First-principles data

At the PET-MAD-S 1.6+D3(BJ) (machine-learned potential) level, F2 S1 Sr2 (P$\bar{3}$m1, No. 164) shows an elastic stiffness coefficient c$_{44}$ of 40.57 GPa, a Poisson's ratio (Hill) of 0.260, a longitudinal acoustic velocity (polycrystalline average) of 5.281 km/s, a polycrystalline transverse sound velocity of 3.010 km/s and a Debye temperature Θ$_{D}$ from the average sound velocity of 363.7 K.